formula & space group & case & theory & remark & result \\
\hline
rhombohedral CdSnO3 & - & substitutional Sc on the Sn site, 1/8 substitution & PBEsol & - & substitution energy E_sub -2.43 eV \\
Y2ZnAl & Fm-3m, no. 225 & (110) face, t_film = 10.0 Å & mBEEF & doubtful: it includes the strain energy of another functional's geometry & specific surface energy 1.12 J m⁻² \\
Sc5Se4S & I4/m & - & PBEsol & doubtful: the average over energy may be far from the value at the Fermi level itself, and can even change the other way & average DOS within approximately ±0.4 eV of the Fermi level 0.507 states/eV per atom \\
AuSn2Bi & R-3m, no. 166 & (11-20) face, t_film = 8.5 Å & r2SCAN & - & mean nearest-neighbor separation 2.861 Å; film thickness (nucleus to nucleus) 6.838 Å; separation of the closest pair of atoms 2.794 Å \\
Ti2FePt & P4/mmm, no. 123 & (110) face, t_film = 10.1 Å & mBEEF & - & WF 4.37 eV \\
SrRuGa & - & film with its surfaces parallel to the (101) planes, ≈8-Å-thick layer with the outermost Ga substituted by Al, indices in the ordered crystal's lattice basis & PBEsol & - & WF 3.75 eV \\
YScAs & P4/nmm & (100) surface, 6.1 Å film & MS-PBEl & doubtful: it includes the strain energy of another functional's geometry & specific surface energy 1.15 J m⁻² \\
NiAl4 & I4/mmm, no. 139 & (110) face, t_film = 5.9 Å & PBEsol & - & WF 4.50 eV \\
CrRh2 & - & (10-10) film, about 12 Å thick, with Ru for the outermost Rh & PBEsol & - & magnetic moment 0.23 Bohr magnetons per atom \\
Ti2TaMn & P4/mmm, no. 123 & (110) face, t_film = 8.4 Å & HSE06 & - & theoretical VBM–CBM gap 0.00 eV \\
D022 VAl3 & I4/mmm, no. 139 & substitutional Hf on the Al site (site 2 of 2), 1/27 substitution & PBEsol & - & substitution energy E_sub 1.43 eV \\
MnSnF6 & P-1 & - & HSE06 & - & length of lattice vector a 5.616 Å; cell parameter along the b axis 5.618 Å; lattice parameter c 5.720 Å \\